wurtzite silicon carbide, uniaxial [0001] strain of +2.4%, laterally clamped | GGA-PBEsol | strain energy Es: 9.759 meV per atom | uniaxial tensile stress (negative in compression): 12.43 GPa
rock-salt calcium telluride [Fm3̄m], (111)-plane biaxial strain: -3%, cell clamped out of plane | GGA-PBEsol | strain energy Es: 17.65 meV per atom | avg. in-plane stress (+ = tension): -3.198 GPa
C11b TaNi₂, +1% [110] uniaxial strain | PET-MAD-S 1.6 (machine-learned potential) | strain energy Es: 1.242 meV per atom | uniaxial tensile stress (negative in compression): 3.078 GPa
rock-salt quicklime, +0.8% [111] uniaxial strain | rigid-ion Morse (force field) | strain energy Es: 0.333 meV per atom | uniaxial tensile stress (negative in compression): 0.989 GPa
GaBAsSb [R3m], biaxially strained by +0.8% in the (0001) plane | MACE-MPA-0 (machine-learned potential) | strain energy Es: 1.235 meV per atom | avg. in-plane stress (+ = tension): 1.163 GPa
zinc-blende ZnS [F-43m], +1.2% biaxial strain in the (001) plane | r²SCAN | strain energy Es: 1.541 meV per atom | avg. in-plane stress (+ = tension): 1.033 GPa
zinc germanium nitride [R3̄m], biaxially strained by -3.6% in the (0001) plane | PBEsol+D3 | strain energy Es: 47.59 meV per atom | avg. in-plane stress (+ = tension): -23.64 GPa
ordered Ga₀.₅Al₀.₅P [P4̄m2], biaxially strained by -2% in the (001) plane | GFN1-xTB (tight binding) | strain energy Es: 5.988 meV per atom | avg. in-plane stress (+ = tension): -2.233 GPa
ordered Ga₀.₅Al₀.₅N [P4/mmm], uniaxial [110] strain of +1.5%, laterally clamped | revPBE+D3(BJ) | strain energy Es: 2.475 meV per atom | uniaxial tensile stress (negative in compression): 5.805 GPa
HfSiC₂ [R3m], uniaxial [0001] strain of +2%, laterally clamped | r²SCAN | strain energy Es: 6.124 meV per atom | uniaxial tensile stress (negative in compression): 7.449 GPa
fcc silver, biaxially strained by +1.5% in the (001) plane | revPBE (remark: doubtful: the k-mesh, or the interpolation on it, may be too coarse) | strain energy Es: 0.685 meV per atom | avg. in-plane stress (+ = tension): 0.497 GPa
rock-salt PbSe [Fm-3m], -1.5% biaxial strain in the (111) plane | PET-MAD-S 1.6 (machine-learned potential) | strain energy Es: 2.270 meV per atom | avg. in-plane stress (+ = tension): -0.851 GPa